{"formula": "L10 manganese aluminum(110) slab", "xc": "r2SCAN", "work function [eV]": 4.6}
{"formula": "tetragonal Al₃Ni₄Mn₂(110) slab", "sg": "I4/mmm", "xc": "r2SCAN", "work function [eV]": 4.6}
{"formula": "half-Heusler MnCoTe(110) slab", "xc": "r2SCAN", "work function [eV]": 4.0}
{"formula": "Zr4RuSi4", "sg": "C2/m", "case": "(111) surface", "xc": "r2SCAN", "work function [eV]": 3.9}
{"formula": "MgMnN2", "sg": "I-42d", "case": "(110) surface", "xc": "r2SCAN", "work function [eV]": 4.3}
{"formula": "tetragonal ZnCo₂Si(110) slab", "sg": "P4/mmm", "xc": "r2SCAN", "work function [eV]": 4.6}
{"formula": "tetragonal BeFeSi(110) slab", "sg": "P4/nmm", "case": "spin-unpolarized", "xc": "r2SCAN", "work function [eV]": 4.8}
{"formula": "rhombohedral Pd₆NiSr₂(0001) slab", "sg": "R-3m", "xc": "r2SCAN", "work function [eV]": 5.0}
{"formula": "TiMnH", "sg": "P4/mmm", "case": "(103) surface", "xc": "r2SCAN", "work function [eV]": 3.7}
{"formula": "monoclinic Ni₂Y₅(312) slab", "sg": "C2/c", "case": "spin-unpolarized", "xc": "r2SCAN", "work function [eV]": 3.1}
{"formula": "tetragonal Pd₆FeTm(101) slab", "sg": "P4/mmm", "xc": "r2SCAN", "work function [eV]": 4.4}
{"formula": "cubic iron ditelluride(211) slab", "sg": "Pa-3", "xc": "r2SCAN+rVV10", "work function [eV]": 4.9}
{"formula": "ScPt2Zn", "sg": "Fm-3m", "case": "(211) surface", "xc": "r2SCAN", "work function [eV]": 4.0}
{"formula": "orthorhombic IrGe(101) slab", "sg": "Pnma", "xc": "r2SCAN", "work function [eV]": 5.0}
{"formula": "Y2Fe3Ru", "sg": "R-3m", "case": "(02-21) surface", "xc": "PBEsol", "work function [eV]": 3.5}
{"formula": "FePd6Au", "sg": "I41/amd", "case": "(102) surface", "xc": "r2SCAN", "work function [eV]": 5.0}
{"formula": "monoclinic Al₁₀Co₃Fe₇(212) slab", "sg": "P2/m", "xc": "r2SCAN", "work function [eV]": 4.7}
{"formula": "FeNiSi", "sg": "Pnma", "case": "(210) surface", "xc": "r2SCAN", "work function [eV]": 4.9}
{"formula": "hexagonal Al₃Ni₂Y(10-10) slab", "sg": "P6/mmm", "case": "spin-unpolarized", "xc": "r2SCAN", "work function [eV]": 4.3}
{"formula": "orthorhombic Rh₃Zr₂Si₄(001) slab", "sg": "Cmce", "xc": "r2SCAN", "work function [eV]": 4.2}
{"formula": "orthorhombic dimanganese boride(013) slab", "sg": "Fddd", "xc": "r2SCAN", "work function [eV]": 4.6}
{"formula": "TiMo2Si", "sg": "P42/mmc", "case": "(211) surface", "xc": "r2SCAN", "work function [eV]": 3.9}
{"formula": "trigonal AlZnAu₄Sc₂(10-11) slab", "sg": "P-3m1", "xc": "r2SCAN", "work function [eV]": 3.5}
{"formula": "trigonal Ru₃VSi₂(0001) slab", "sg": "P-3m1", "xc": "r2SCAN", "work function [eV]": 4.5}